DFT results

- SiCl₄* dissociation into SiCl₃* and Cl* on the Si-terminated (112) surface of tetragonal MoSi₂ with 5.6 preadsorbed I atoms per nm², 1.24 nm² of surface per periodic cell: rev-vdW-DF2 (remark: this method missed its lab check on clean surfaces' barriers; the barrier may be too high, as the path starts above the reactants' lowest state; the surface itself rearranges; the layer rearranges into a higher form than its reference, and a lower one may exist; the search may have missed a lower arrangement of the layer; it binds differently on the clean surface) energy of the transition state less that on the clean surface, both relative to the gas 1.42 eV
- α-cristobalite SiO2(101) with 4.9 single silanols per nm², band of the antisymmetric Ti-O stretch of O bonded to C and Ti (mixed with the O-C stretch of CH3 bonded to O; one mode per cell) at the reacting site after the step Hf-O-H* + Ti(OMe)4 → Hf-O-Ti(OMe)3* + MeOH (earlier: HfCl4 binds at O-H and loses Cl as HCl, then H2O replaces the grafted group's Cl with OH, releasing HCl (three times)), 1.6 nm² cell: PBEsol (remark: not checked against measurements; the product may have lower forms) infrared intensity (per cell, field normal to the surface) 26 km/mol
- amorphous indium zinc oxide with an atomic In:Zn ratio of 1:2, O atom (bonded to 2 In and 2 Zn; 3.38 Å from the defect) at an O vacancy with one H 2.5 Å away (charge -1; as H on metal; the missing O was bonded to 1 In and 3 Zn; the metals nearest to the vacant site are In at 1.6 Å, Zn at 1.8 Å, Zn at 1.8 Å, Zn at 2.1 Å and In at 3.4 Å): LAK on r2SCAN geometries (remark: such values missed their lab check; a learned potential made the glass; it may ionize in a larger cell; metals trap two of the electrons, and in HSE06 such forms are almost never as stable as charge +1) quadrupole coupling C_Q of ¹⁷O -3.23 MHz
- HfZrO₄ (hafnium zirconium oxide) [Pc, #7], N(O)–Y(Zr) center, polar orthorhombic phase, Hf and Zr in alternate (001) planes, charge +1, spin 1/2, on the O site with 2 Hf and 1 Zr at a mean 2.11 Å, about C1 symmetry, nucleus: O with 2 Zr at 2.04 to 2.12 Å and 1 Hf at 2.20 Å, 2.61 Å from the atom with the most spin: HSE06 net p spin on the atom (in its PAW sphere) 0.022 electrons
- amorphous Ga2O3, Ga atom (bonded to 4 O; 3.27 Å from the defect) at an O vacancy holding two H (charge +2; as one H on metal and a hydroxyl; the missing O was bonded to 3 Ga; nearest metals Ga at 1.8 Å, Ga at 1.9 Å, Ga at 2.3 Å, Ga at 3.0 Å and Ga at 3.7 Å): HSE06 on r2SCAN geometries (remark: such values missed their lab check; a learned potential made the glass) quadrupole coupling C_Q of ⁷¹Ga 12.4 MHz
- clean Ir(111) surface, O atom (bonded to C; O-C 1.14 Å; one of 2 alike) of intact adsorbed dicobalt hexacarbonyl tert-butylacetylene, surface coverage 0.63 nm⁻²: r2SCAN ΔSCF on r2SCAN+rVV10 geometries (remark: not checked against measurements; partly dissociated, with a bond stretched by over 18%; at best metastable, as a reacted form is lower; a charge-transfer final state, so the main line may lie higher) core-level O 1s binding-energy shift (relative to O bonded to C in gaseous CCTBA, after adding the adsorbate-free surface's work function) -1.63 eV, final-state (screening) part of the O 1s shift (relative to O bonded to C in gaseous CCTBA, after adding the adsorbate-free surface's work function) -1.96 eV
- hexagonal La₂O₃, Al(La)–N(O) center, charge state +2, 4-fold coordinated O site, C1 symmetry: r2SCAN bond length N-O (at the defect) 1.382 Å, mean distance from Al to 3 O neighbours (for the defect's Al) 1.783 Å, net spin moment 1 μB
- single-layer WS₂, etch step O3(g) → O (on 1 S) + O2 (near the surface, with no covalent bond to it) (O3 breaking its O-O bond), simulation cell with a 1.39 nm² cross-section parallel to the surface: RPBE//r2SCAN+rVV10 (remark: not checked against measurements; its electronic state is in doubt) reaction energy (from the separated reactants to the product) -1.54 eV
- reaction Ru(cymene)(chd)* → Ru(cyclo[C(CH(CH2)(CH3))CHCHC(CH3)CHCH])(chd)* + H* on Ru(10-15) precovered with 5.9 O per nm², 1.69 nm² cell, chd: 1,3-cyclohexadiene, cymene: p-cymene: optB88-vdW//rev-vdW-DF2 (remark: the same calculation in rev-vdW-DF2 missed its lab check on clean surfaces' barriers; the layer rearranges into a higher form than its reference, and a lower one may exist; the search may have missed a lower arrangement of the layer) energy of the transition state relative to the gas-phase reactant -2.56 eV
- amorphous phase of In-Ga-Zn-O with 2:3:1 cation stoichiometry, Ga atom (bonded to 4 O; 3.99 Å from the defect) at an O vacancy holding one H (charge +1; as H on metal; the missing O was bonded to 1 In, 2 Ga and 1 Zn; nearest metals Ga at 2.0 Å, Zn at 2.1 Å, In at 2.3 Å, Ga at 2.4 Å and Ga at 3.4 Å): HSE06 on r2SCAN geometries (remark: such values missed their lab check; a learned potential made the glass; includes a lasting rearrangement of the glass) quadrupole coupling C_Q of ⁷¹Ga 14.3 MHz
- zircon-type HfSiO₄, Si(Hf)–Si(Hf) center, charge +1, spin 1/2, about C1 symmetry, nucleus: Si with 4 O at 1.61 to 1.70 Å, 1.7 Å from the atom with the most spin: PBEsol on HSE06 geometries (remark: the isotropic part lacks core polarization) isotropic ²⁹Si hyperfine coupling a 27.2 MHz, axial ²⁹Si hyperfine coupling b (A∥ = a + 2b) -0.69 MHz
- O vacancy close to the Ge(001)/SiO₂ interface, 0.5 Å into the amorphous SiO2 from interface 1, total charge 0, reaction: Si-Ge + H2 → Si-H + H-Ge: RPBE (remark: one path at one site in one model; an end point may not be fully relaxed; may include a change elsewhere in the stack; the path dips below its start; the reactants have a lower arrangement; not checked against measurements) energy of the initial state relative to the neutral site alone and H2 in the gas 1.23 eV
- the reaction NiCl2* + H* → NiCl* + HCl* on Ni-terminated δ-Ni2Si(100) (axes b < a < c) precovered with 11.5 H per nm², 1.05 nm² cell: rev-vdW-DF2 (remark: this method puts whole depositions too far uphill; an adsorbed state may be short-lived) reaction energy (each species adsorbed separately) -0.26 eV
- amorphous phase of In-Ga-Zn-O with 1:3:2 cation stoichiometry, O atom (bonded to 1 In and 2 Ga; 2.76 Å from the defect) at an O vacancy (charge 0; the missing O was bonded to 3 Ga; nearest metals Ga at 1.6 Å, Ga at 2.5 Å, Zn at 2.6 Å, Ga at 2.6 Å and Ga at 3.3 Å): LAK on r2SCAN geometries (remark: such values missed their lab check; a learned potential made the glass) quadrupole coupling C_Q of ¹⁷O 4.25 MHz
- reaction Ni(iPr-amd)* + H* → Ni* + HiPr-amd* on Ni/Si-terminated NiSi(010) (axes b < a < c), HiPr-amd: N,N'-diisopropylacetamidine, iPr-amd: N,N'-diisopropylacetamidinate: rev-vdW-DF2 (remark: this method missed its lab check) activation barrier from the separately adsorbed reactants 1.42 eV
- monoclinic HfO2 [P21/c], C on O's site next to Y on Hf's site, charge +2, spin 1/2, on the O site with 3 Hf at a mean 2.08 Å, about C1 symmetry, nucleus: O with 4 Hf at 2.12 to 2.28 Å, 2.56 Å from the atom with the most spin: r2SCAN on HSE06 geometries (remark: in a test radical the isotropic part was over 25% off the all-electron value) isotropic ¹⁷O hyperfine coupling a -11.1 MHz, axial ¹⁷O hyperfine coupling b (A∥ = a + 2b) -2.87 MHz
- dissociation of adsorbed SiClOCH₃ into adsorbed SiOCH₃ and adsorbed Cl on the Si-terminated (021) surface of ZrSi₂ (c < a < b setting): harmonic transition-state theory on RPBE//rev-vdW-DF2 log10 of the forward rate constant in s⁻¹ (200 °C) 6.0, log10 of the forward rate constant in s⁻¹ (300 °C) 7.1, log10 of the forward rate constant in s⁻¹ (400 °C) 7.9, log10 of the backward rate constant in s⁻¹ (300 °C, per site at unit coverages) 1.6
- 4H-SiC [P63mc], Si on C's site next to interstitial O, on the quasi-cubic site of C, net spin 1 μB at charge +3 and 0 μB at charge +2: DD-r2SCAN (remark: one charge is never the lowest (negative U); such values missed their lab check) emission width at 0 K (electron capture at charge +3) 0.42 eV
- amorphous indium zinc oxide with an atomic In:Zn ratio of 1:3, Zn atom (bonded to 4 O at 1.92 to 2.00 Å), no defects, quench #5: HSE06 on r2SCAN geometries (remark: such values missed their lab check; a learned potential made the glass) quadrupole coupling C_Q of ⁶⁷Zn -15.5 MHz
- Pd solute at the Σ9 (111)/(1̄1̄5)[11̄0] asymmetric tilt GB in fcc Cu, area per solute atom of 1.00 nm²: r2SCAN (remark: this method missed its lab check) segregation energy from a substitutional site in bulk Cu (negative if bound) (most stable site) -0.26 eV
- zinc-blende ZnS(110) with 1 ML of H₂S (one per surface Zn), one third dissociated to SH + H, reaction S-H* + SiH3(NiPr2) → S-SiH3* + HNiPr2 (first ligand exchange), cell cross-section 1.22 nm² parallel to the surface: transition-state theory on r2SCAN+rVV10 (remark: this method missed its lab check on barriers; a barrierless path may exist; a lower path may exist; the products lie above the transition state; the reference surface relaxed to a lower form) log10 of the rate constant of crossing the barrier in s⁻¹ (from the adsorbed state, 100 °C) 6.8, log10 of the rate constant of crossing the barrier in s⁻¹ (from the adsorbed state, 200 °C) 7.9, log10 of the rate constant of crossing the barrier in s⁻¹ (from the adsorbed state, 300 °C) 8.6, log10 of the rate constant of crossing the barrier in s⁻¹ (from the adsorbed state, 400 °C) 9.1
- gas-phase silylation Co(acac)2 + Si2H6 → Co(SiH3)(acac) + SiH3OC(CH3)(CHC(CH3)(O)), acac: acetylacetonate: PBE0-D3(BJ)//ωB97X-D3(BJ) (remark: not checked against measurements; the saddle lies below the separated products) activation enthalpy at 298 K (from separated reactants, quartet path) 112.0 kJ/mol
- amorphous indium gallium oxide with an atomic In:Ga ratio of 1:1, Ga atom (bonded to 5 O at 1.87 to 2.05 Å), no defects, quench #6: HSE06 on r2SCAN geometries (remark: such values missed their lab check; a learned potential made the glass) quadrupole coupling C_Q of ⁷¹Ga 18.1 MHz
- Ru at the Mo(110)/Ti(0001) coincidence interface, substitution at the most open Mo site, coverage one solute per 1.05 nm², 15:14 surface-cell coincidence, twist 0.4°, Ti strained 1.4%/-0.6%: r2SCAN (remark: not checked against measurements; an idealized interface, with no sites tried inside the Ti; the partner has distorted; may depend strongly on the coverage) segregation energy from a substitutional site in bulk Mo (negative if bound) -0.83 eV